Computed values

When antifluorite sodium sulfide (No. 225) is calculated with GGA-PBEsol, the lattice constant a is 6.501 Å. When it is measured, a = 6.539 Å (antifluorite).

We ran GGA-PBEsol on Cl substituting for C in Hf3CN2 (C2/m) (1 in 5) and found that its substitution energy is 3.01 eV.

When germanium disulfide-II (110) (9.8 Å slab) is calculated with HSE06@PBE, the calculated band gap is 3.10 eV. In the lab, bulk GeS2 (amorphous) shows an optical gap of 3.2 eV (298 K, approximate).

We ran GGA-PBEsol on InGa4P3As2 (11-20) (No. 160) (6.0 Å slab) and found that its ionization potential is 5.21 eV.

We ran GGA-PBE on GeSiO4 (001) (No. 13) (4.7 Å slab) and found that its surface energy is 0.55 J/m².

When Fe3Ni2 (0001) (No. 166) (8.2 Å slab) is calculated with GGA-PBEsol, the density of states within about 0.2 eV of the Fermi level is 1.436 states/eV per atom, the spin polarisation near the Fermi level is -69.46 % and the largest spin moment on one atom is 3.063 μB.

When Ga2ScN3 (No. 8) is calculated with MACE-MPA-0 (machine-learned potential), the volume is 12.5 Å³ per atom.

When wurtzite boron nitride (10-10) (6.6 Å slab) is calculated with HSE, the calculated band gap is 5.56 eV. In experiments on bulk BN (hexagonal, P63/mmc), the band gap is 6.0 eV.